wurtzite aluminum nitride, S-Sc pair (SN–ScAl), charge 0, spin 1/2, about Cs symmetry, nucleus: Sc with 4 N at 2.05 to 2.46 Å and 1 S at 2.39 Å, part of the defect and with the most spin by DD-PBE0 on HSE06 geometries (remark: not checked against measurements) -> CQ(⁴⁵Sc) -21.5 MHz
4H-SiC (space group P63mc), Sc on Si's site next to interstitial O, 4H polytype, charge 0, spin 1/2, on the quasi-cubic site of Si, about Cs symmetry, nucleus: Sc with 1 O at 2.03 Å and 5 C at 2.08 to 2.77 Å, part of the defect, 2.42 Å from the atom with the most spin by DD-PBE0 on HSE06 geometries (remark: not checked against measurements) -> CQ(⁴⁵Sc) -40.3 MHz